Computed values

r2SCAN ΔSCF on r2SCAN+rVV10 geometries predicts that a Cl atom (bonded to Zr; one of 2 alike) of intact adsorbed ZrCl4 on β-Si3N4(10-10) slab terminated by 4.5 NH2 and 4.5 NH per square nanometer of surface (adsorbed at a surface density of 0.76 × 10¹⁴ per cm²) (remark: its lab check passed, but had no case like this) has a Cl 2p3/2 BE (vs. E_vac of the adsorbate-free surface, one-point calibration to experiment) of 202.24 eV. PBEsol on r2SCAN geometries predicts that a manganese interstitial in Nb (Im-3m) (remark: not checked against measurements) has an E_sol(Mn) vs. bulk Mn of 2.53 eV. LC-ωPBE-D3(BJ)/SMD//B3LYP-D4 with no outer waters and a literature proton hydration energy predicts that the aqueous equilibrium [Ga(C3H4N2)2(H2O)4]³⁺ ⇌ [Ga(C3H4N2)2(OH)(H2O)3]²⁺ + H⁺ (ligand, in any protonation state: imidazole) (remark: the same calculation in ωB97M-V/SMD missed its lab check; the method's mean absolute error on like measurements is 4.1 log units) has a pKa (25 °C) of -0.5. HSE06 ΔSCF on r2SCAN+rVV10 geometries gives a B atom (in BCl2; bonded to 2 Cl, and to C of the surface) of reacted BCl3 (split into BCl2 (on C) and Cl (on C)) on hydrogen-free diamond(100) (2×1) symmetric-dimer surface (adsorbed at a surface density of 0.99 × 10¹⁴ per cm²) (remark: its lab check passed, but had no case like this; other products may be lower; less sure, as electrons probably drifted into a level that the hole pulls down) a B 1s BE (vs. E_vac of the adsorbate-free surface, one-point calibration to experiment) of 197.53 eV. RPBE + transition-state theory with a kT/h prefactor gives a Ge dangling bond bonded to two Si atoms and one Ge atom near the interface between SiO2 and fully relaxed Si0.5Ge0.5(001) (0.5 Å into the Si0.5Ge0.5 from interface 2, total charge 0, reaction: Ge-H + HF → Ge-F + H2) (remark: one path at one site in one model; the products have a lower arrangement; not checked against measurements) a log10(k_rev/s⁻¹) with zero-point energy correction at 125 °C of 2.1 and a log10(k_rev/s⁻¹) with zero-point energy correction at 400 °C of 6.8. HSE06 hybrid DFT predicts that the complex formed by a niobium atom occupying a hafnium lattice site and a zirconium atom occupying a hafnium lattice site in monoclinic HfO2 (charge 0, spin 1/2, about C1 symmetry, nucleus: Zr with 7 O at 2.04 to 2.27 Å, part of the defect, 3.92 Å from the atom with the most spin) has a site spin magnetisation (Voronoi-cell integration) of 0.009 electrons, a s contribution to the site's PAW-sphere spin magnetisation of 0.001 electrons and an atomic d spin population ρd (PAW sphere) of 0.007 electrons. ωB97X-D3(BJ) gives the insertion reaction SiHCl3 + GeH2 → GeH2ClSiHCl2 in the gas phase a q_Hirshfeld(Si) in the product of 0.27 e and a q_Hirshfeld(Ge) in the product of 0.25 e. HSE06 hybrid DFT gives Cl on O's site next to Hf on Al's site in alpha-Al2O3 (R-3c) (charge +1, spin 1/2, about C1 symmetry, nucleus: Al with 6 O at 1.84 to 2.00 Å, 3.48 Å from the atom with the most spin) (remark: the isotropic part lacks core polarization) a ²⁷Al principal hyperfine constant Aii (smallest in magnitude) of 23.8 MHz, an intermediate-magnitude principal component of A(²⁷Al) of 24.2 MHz and a largest-magnitude principal value of the ²⁷Al hyperfine tensor of 28.5 MHz. r2SCAN+rVV10 gives a wurtzite AlN(0001) thin-film capacitor with its top and bottom Cr(111) electrodes shorted together (8 cation planes thick, bcc Cr strained to fit the film, abrupt single-domain model, planes counted from the interface that the polarization points away from) (remark: not checked against measurements; an electrode reconstructed) an avg. cation Bader charge, cation plane no. 1 of 2.38 e, an avg. cation Bader charge, cation plane no. 2 of 2.39 e, an avg. cation Bader charge, cation plane no. 3 of 2.40 e, an avg. cation Bader charge, cation plane no. 4 of 2.40 e, an avg. cation Bader charge, cation plane no. 5 of 2.40 e and an avg. cation Bader charge, cation plane no. 6 of 2.40 e. rev-vdW-DF2 predicts that atomic oxygen occupying a subsurface interstice of the stepped Rh(211) facet (1.4 O atoms/nm², lowest-energy site 2.15–4.3 Å below the surface) has a ν_min(O) (lowest of 3 modes, fixed host) of 561 cm-1, a second lowest of the three O normal-mode frequencies in a rigid host of 583 cm-1 and a highest of the three vibrational frequencies of O (host atoms fixed) of 633 cm-1. PBE0-D3(BJ)/SMD//B3LYP-D4 predicts that the reaction of the SiO2 model cluster Si(OSiH3)(OH)2-OH with two molecules of HF in water that breaks the Si–O bond (3 more waters included explicitly, 1 mol dm⁻³ etchant with its components already associated, proceeds associatively) (remark: this method missed its lab check) has a G_rel of the reactant complex (RC) at 25 °C, with the infinitely separated reactants set to zero of 18.1 kJ/mol, a Gibbs free energy of the first transition state (Si-F bond formation and H transfer) relative to the separated reactants at 25 °C of 60.9 kJ/mol, a Gibbs free energy of the first intermediate (adduct) relative to the separated reactants at 25 °C of 40.1 kJ/mol, a G_rel of the 2nd TS (3 H transfers, T = 25 °C, zero at isolated reactants) of 44.0 kJ/mol, a G(INT2, adduct) − G(separated reactants) at 25 °C of 22.7 kJ/mol and a ΔG(INT3, adduct) vs. separated reactants at 25 °C of 28.2 kJ/mol. HSE06 on r2SCAN geometries gives an O atom (bonded to 3 In and 1 Ga; 3.56 Å from the defect) at an O vacancy with one H 2.6 Å away (charge -1; as H on metal; the missing O was bonded to 2 In and 2 Zn; the metals nearest to the vacant site are Zn at 1.6 Å, In at 1.9 Å, In at 2.1 Å, Zn at 2.5 Å and Zn at 3.5 Å) in a-InGaZnO (In:Ga:Zn = 2:1:1) (remark: such values missed their lab check; a learned potential made the glass; metals trap two of the electrons, and in HSE06 such forms are almost never as stable as charge +1) a ¹⁷O quadrupole coupling C_Q (eQV_zz/h) of 3.22 MHz. ωB97M-V//ωB97X-D3(BJ) gives the gas-phase protolysis Pt(CH3)2(cod) + (CH3)2NNH2 → Pt(CH3N(CH3)NH)(CH3)(cod) + CH4 (cod: 1,5-cyclooctadiene) an Eckart tunnelling factor κ at 100 °C for the highest TS of 9.5, an Eckart tunnelling factor κ at 200 °C for the highest TS of 3.2, an Eckart tunnelling factor κ at 300 °C for the highest TS of 2.1 and an Eckart tunnelling factor κ at 400 °C for the highest TS of 1.7. HSE06 hybrid DFT gives Sc on Mo's site in 2H-MoTe2 (P63/mmc) (remark: not checked against measurements) a ZPL (e⁻ capture at q = 0) of 0.80 eV, a relaxation energy for electron capture in charge state 0 of 0.03 eV, a free-to-bound emission peak (radiative electron capture, initial q = 0) of 0.77 eV and a free-to-bound emission linewidth at 300 K (electron capture in charge state 0) of 0.10 eV. r2SCAN+rVV10 gives a C atom (bonded to H and 2 C, and to Ni of the surface) of intact adsorbed RuCp2 on bare NiSi(010), in the setting Pnma, whose b is the shortest axis (coverage 0.89 per nm²) (remark: the thin slab distorts; the surface is metastable, as it has a lower form; partly dissociated, with a bond stretched by over 18%) a C–H bond length of 1.08 Å, a smallest bond length d(C–C) of 1.40 Å, a longest C–C bond length of 1.44 Å, a carbon–nickel bond distance to the surface of 2.36 Å and a vertical distance above the highest heavy atom of the adsorbate-free surface of 2.4 Å. r2SCAN meta-GGA gives an O atom (bonded to 2 In and 1 Zn; 3.07 Å from the defect) at interstitial H (charge -1; as H on metal; nearest metals In at 1.9 Å, In at 2.2 Å, Ga at 2.9 Å, Zn at 2.9 Å and In at 3.1 Å) in a-InGaZnO (In:Ga:Zn = 10:1:1) (remark: not checked against measurements; a learned potential made the glass; usually not the lowest form at this charge; without the cell's charged background, about 0.2 eV higher per unit of positive charge; with the core hole its sign may differ) a ΔEB(O 1s, initial state) with respect to the pristine-film O average of -0.18 eV and an initial-state O 1s core-level binding energy shift relative to the same atom in the defect-free structure of 0.07 eV. r2SCAN meta-GGA gives the complex formed by a strontium atom occupying a zirconium lattice site and a titanium atom occupying a zirconium lattice site in baddeleyite (ZrO2) (charge state -2) (remark: such values missed their lab check) a defect-induced change in the 1s binding energy of one oxygen atom 4.3 Å from the center of the defect (initial-state model, relative to the perfect crystal) of -0.72 eV. r2SCAN+rVV10 on r2SCAN geometries predicts that (111) cleavage through a layer of substitutional Ag on Cu sites in Cu (Fm-3m) (silver sheet concentration 6.03/nm², equivalent to 1 in every 3 primitive planar cells, neutral supercell, split at an interlayer distance of 2.06 Å) (remark: not checked against measurements) has a relaxed work of separation W_sep (both surfaces combined) of 3.20 J/m². HSE06 hybrid DFT gives interstitial H near the Al2O3/In0.5Ga0.5As(110) interface (0.3 Å into the amorphous Al2O3 from interface 2, the lower (110) face of In0.5Ga0.5As against Al2O3, bonded to 1 As at charge +1, bonded to 1 As at charge -1) (remark: one site in one model) a net spin moment, q = +1 of 0.00 Bohr magnetons, a d(H–As), shortest bond of the H atom, q = +1 of 1.512 Å and a Q(H) from IAO analysis, charge state +1 of -0.01 e. r2SCAN meta-GGA predicts that the complex formed by a calcium atom occupying an aluminum lattice site and a silicon atom occupying an aluminum lattice site in wurtzite AlN (lowest formation energy configuration for each q) (remark: not checked against measurements) has a defect relaxation volume in charge state +1 at EF = E_VBM of 8.5 Å^3, a V_rel (q = +1, EF = CBM) of 15.3 Å^3, a slope of defect formation energy vs. (001) biaxial tensile strain, charge state +1, Fermi level at VBM of -109 meV/%, a strain sensitivity of the defect formation energy under [100] uniaxial tensile stress, signed minimum over orientations (q = +1, Fermi level at VBM) of -62 meV/% and a formation energy change per unit tensile strain under [100] uniaxial stress, highest value over orientations, q = +1, EF at the valence band maximum of -27 meV/%. rev-vdW-DF2 predicts that bilayer MoSSe with the Se–Se interface (S–Mo–Se/Se–Mo–S) and AbA BcB stacking (2 GPa out-of-plane compression, bottom-to-top site notation, anions capitalized) (remark: not checked against measurements) has a valence band maximum with respect to the top-surface vacuum level of -5.995 eV and a CBM vs. vacuum (top surface) of -4.823 eV. LAK on r2SCAN geometries gives an O atom (bonded to 4 Ga; 3.73 Å from the defect) at interstitial H (charge -1; as H on metal; nearest metals Ga at 1.7 Å, Zn at 1.7 Å, Ga at 3.0 Å, Ga at 3.1 Å and Ga at 3.2 Å) in amorphous oxide of Ga and Zn in the atomic ratio 5:1 (remark: such values missed their lab check; a learned potential made the glass; usually not the lowest form at this charge; includes a lasting rearrangement of the glass) a ¹⁷O quadrupole coupling C_Q (eQV_zz/h) of -1.99 MHz. r2SCAN+rVV10 predicts that the IrO2(110)-supported Cu_5 cluster (bare support) (most stable horizontal arrangement) (remark: may include a change of the surface itself; the thin slab distorts) has a minimum Cu-Cu interatomic distance in the cluster of 2.41 Å, a distance to the nearest surface O atom of 1.92 Å, a net Bader charge of the cluster of 2.05 e, a net spin magnetization of the cluster by Hirshfeld partitioning of 0.0 Bohr magnetons and an E_adh (vs. isolated cluster at its as-adsorbed geometry, positive if bound) of 11.92 eV. r2SCAN-D4//rev-vdW-DF2 gives the sublimation 1/2 Ag2(thd)2(PEt3)2(s) → AgC17H34O2P(g) (molecular crystal in the P-1 structure, primitive cell of 2 formula units) (remark: the same calculation in rev-vdW-DF2 missed its lab check on differences between like compounds) a molar sublimation enthalpy Δ_subH_m(298 K) of 136.2 kJ/mol. LAK on r2SCAN geometries predicts that cubic In2O3 (space group Ia-3) in which I replaces 1.04% of the O atoms (4.8×10²⁰ cm⁻³) (periodic dopants in charge state q = 0, undoped lattice parameters from r2SCAN, w/o SOC) (remark: not checked against measurements) has a n/ND of 1. r2SCAN-D4//ωB97X-D3(BJ) gives the protonolysis reaction InH(CH3)2(g) + H2(g) → InH2(CH3)(g) + CH4(g) a H(products) − H(reactants) at 298 K of -36.7 kJ/mol. r2SCAN+rVV10 predicts that a Si dangling bond (backed by one Ge, one O and one Si) near the interface of HfO2/SiO2 on Si0.5Ge0.5(001) strained to Si (0.4 Å into the Si0.5Ge0.5 from interface 4, the lower (001) face of Si0.5Ge0.5 against SiO2, total charge 0, reaction: Si• + HF → Si-F + H) (remark: one path at one site in one model; not checked against measurements) has a ΔE of reaction, isolated reactants to isolated products of -0.41 eV. HSE06-D3(BJ)//r2SCAN+rVV10 predicts that the etch step (*O)2SiF2 + Cl2(g) → (*O)SiClF2 + *OCl (Cl2 breaking the Si-O back bond; once the site has reacted with 1 HF) on a-SiO2 surface with OH coverage of 4.1 nm⁻² (central Si with r(Si–F) = 1.57, 1.58 Å and r(Si–O) = 1.60, 1.61 Å before reaction, scissile bond 1.60 Å, A_cell = 1.45 nm²) (remark: not checked against measurements; one patch of a glass that a learned potential made; one site of one small amorphous model; the surface is metastable, as it has a lower form) has an E_ads = E(surface + reactant) − E(surface) − E(reactant) of -0.48 eV, an energy change on forming the product from the separated reactants of 1.13 eV and an energy change on forming the product from the separated reactants at the most favourable site identified of 0.97 eV. HSE06 hybrid DFT gives C on Si's site with added H near the interface of nitrided SiO2 on 4H-SiC(11-20) (6.8 Å into the 4H-SiC from interface 1) (remark: one site in one model; not checked against measurements) an energy gained by moving H from an interstitial site 6.8 Å into 4H-SiC to the bound site, EF at the conduction-band edge of 4H-SiC of 0.83 eV. r2SCAN meta-GGA predicts that an antimony atom occupying a tantalum lattice site in C1 Ta2 (P-3m1) (chemical potentials bounded by the elemental phases or spontaneous vacancy formation, competing compounds not considered) (remark: not checked against measurements) has a defect formation energy of dissolved Sb, Ta-rich chemical potentials, bulk Sb reference of 4.22 eV and a defect formation energy of dissolved Sb, C-rich chemical potentials, bulk Sb reference of 3.12 eV. DFT (PBEsol) predicts that a 6-atom Bi cluster on monolayer MoSe2 (lowest form found, unreacted with the surface) (remark: the same calculation in r2SCAN+rVV10 missed its lab check; a cluster changed between flat and heaped in this method; the flat form isn't level) has an energy released per atom when isolated adatoms aggregate into the cluster (positive if exothermic) of 2.11 eV, an energy to remove one atom from the cluster as an isolated adatom of 2.56 eV, a cluster binding energy per atom with respect to atoms in vacuum (> 0 if bound) of 2.47 eV, an energy to split into supported clusters of 4 and 2 atoms of 1.48 eV and an energy to split into supported clusters of 3 and 3 atoms of 2.59 eV. LAK on r2SCAN geometries gives an O atom (bonded to 3 In at 2.06 to 2.10 Å) in a-InGaZnO (In:Ga:Zn = 4:1:1) (defect-free, melt-quenched sample 6) (remark: such values missed their lab check; a learned potential made the glass) a ¹⁷O quadrupole coupling C_Q (eQV_zz/h) of 4.45 MHz.